We ran r2SCAN + SOC on Li4Br3F (Pmn21) and found that its valence spin splitting is 8 meV, its valence spin splitting coefficient α is 0.12 eV Å and its conduction spin splitting is 0.00 meV.
When the rubidium potassium thallium bromide RbK2Tl3Br6 (C2/m) is calculated with r2SCAN+rVV10 shifted to the HSE06 gap, the onset of direct absorption at 1 per μm is 4.28 eV, the computed onset above band gap is 0.17 eV, the onset of direct absorption at 10 per μm is 4.89 eV, the direct absorption at 589 nm is 0.00 per μm and the efficiency of an ideal solar cell 0.5 μm thick by direct absorption is 0.0 %.
When the thallium neodymium dysprosium selenide Tl3Nd2DySe6 (C2/m) is calculated with r2SCAN+rVV10 (remark: 4f levels left out), the computed least direct gap is 1.97 eV, the computed band gap with spin-orbit coupling is 1.32 eV and the computed least direct gap with spin-orbit coupling is 1.81 eV.
When the cesium copper titanium fluoride Cs2Cu3TiF12 (P21/c) is calculated with r²SCAN, the energy above hull is 0.0 meV/atom, the cohesive energy is 4.27 eV/atom and the density is 4.29 g/cm³.
When KBa2PaS5 (Immm) is calculated with r2SCAN+rVV10, the nearest neighbours (Pa–S) is 2.58 Å, the nearest neighbours (Ba–S) is 3.08 Å and the nearest neighbours (K–S) is 3.77 Å.
When Ca6Zn5Si (Cmmm) is calculated with r²SCAN, the elastic constant (C11) is 81.4 GPa, the elastic constant (C12) is 8.4 GPa, the elastic constant (C13) is 28.7 GPa, the elastic constant (C22) is 80.5 GPa, the elastic constant (C23) is 26.7 GPa and the elastic constant (C33) is 63.4 GPa.
When the Y-Mg-Pd compound YMg4Pd2 (P42/mnm) is calculated with r²SCAN, the mean Bader charge (Y) is 1.67 e, the mean Bader charge (Mg) is 1.38 e and the mean Bader charge (Pd) is -3.60 e.
We ran r²SCAN on the Ta-W compound Ta3W (R-3m) and found that its plasma frequency is 7.97 eV, its rms Fermi velocity is 6.63 ×10⁵ m/s, its resistivity times mean free path is 5.49 ×10⁻¹⁶ Ω m², its lowest plasma frequency is 7.61 eV, its highest plasma frequency is 8.14 eV and its resistivity times mean free path along best axis is 5.32 ×10⁻¹⁶ Ω m².
When the Sc-Al compound ScAl2 (P63/mmc) is calculated with r²SCAN, the mean Bader basin volume (Sc) is 12.9 Å³ and the mean Bader basin volume (Al) is 20.5 Å³.
When the Ba-Sr-Cu compound BaSr2Cu2 (P4/mbm) is calculated with r²SCAN, the nearest neighbours (Cu–Cu) is 2.41 Å, the nearest neighbours (Sr–Cu) is 3.30 Å and the nearest neighbours (Ba–Cu) is 3.41 Å.
We ran r²SCAN on the Li-La-Pd compound Li6LaPd2 (P4/mmm) and found that its plasma frequency is 4.08 eV, its rms Fermi velocity is 5.77 ×10⁵ m/s, its resistivity times mean free path is 18.1 ×10⁻¹⁶ Ω m², its lowest plasma frequency is 3.81 eV, its highest plasma frequency is 4.55 eV and its resistivity times mean free path along best axis is 14.3 ×10⁻¹⁶ Ω m².
We ran r²SCAN on the Ta-Ru-Al compound TaRu3Al2 (P4/mmm) and found that its mean Bader basin volume (Ta) is 12.2 Å³, its mean Bader basin volume (Ru) is 20.5 Å³ and its mean Bader basin volume (Al) is 5.6 Å³.
When MgAs2F12 (P-1) is calculated with r2SCAN + SOC, the valence spin splitting is 0.00 meV, the valence spin splitting coefficient α is 0.00 eV Å, the conduction spin splitting is 0.00 meV and the conduction spin splitting coefficient α is 0.00 eV Å.
We ran r2SCAN+rVV10 on Cs3Ce3MnS8 (R-3m) and found that its nearest neighbours (Mn–S) is 2.69 Å, its nearest neighbours (Ce–S) is 2.76 Å and its nearest neighbours (Cs–S) is 3.45 Å.
We ran r²SCAN on the yttrium magnesium titanium sulfide YMgTiS4 (Imma) and found that its energy of formation is -1.86 eV/atom.
When Hf6RuIn2 (P-62m) is calculated with r²SCAN, the colour CIELAB (L*) is 74, the colour CIELAB (a*) is 1, the colour CIELAB (b*) is 0.00 and the colour CIELAB (C*) is 1.
When GdAsO3 (P21/c) is calculated with r²SCAN, the volume is 13.0 Å³/atom.
When the Sc-Ir-Ag compound Sc4IrAg3 (P4/mmm) is calculated with r²SCAN, the volume is 19.0 Å³/atom.
When the Ba-Pd-Al compound Ba2PdAl7 (P-4m2) is calculated with r²SCAN, the quadrupole coupling size (Pd) is 24.0 MHz and the highest NQR line (Pd) is 7.21 MHz.
We ran r2SCAN+U+rVV10 on the sodium manganese bromide Na2Mn2Br7 (C2/m) and found that its volume is 31.9 Å³/atom.
We ran r²SCAN on the europium nickel phosphide Eu2Ni12P7 (P-6) and found that its elastic constant (C11) is 278 GPa, its elastic constant (C12) is 124 GPa, its elastic constant (C13) is 113 GPa, its elastic constant (C33) is 247 GPa and its elastic constant (C44) is 60.8 GPa.
We ran r²SCAN on the Ti-Ni-Bi compound Ti3Ni4Bi4 (I-42m) and found that its hole mass (in the ab plane) is 0.63 m_e and its hole mass (along c) is 28 m_e.
When MnNi5Se (P4/mmm) is calculated with r²SCAN, the electrons per atom (filled shells, Mn 3d) is 5.7, the band centre from the Fermi level (filled shells, Mn 3d) is -2.73 eV, the electrons per atom (filled shells, Ni 3d) is 8.9, the band centre from the Fermi level (filled shells, Ni 3d) is -2.13 eV, the electrons per atom (filled shells, Se 4p) is 4.6 and the band centre from the Fermi level (filled shells, Se 4p) is -6.06 eV.
We ran r²SCAN on the barium iridium indium germanide BaIr4In2Ge4 (I-42m) and found that its volume is 19.6 Å³/atom.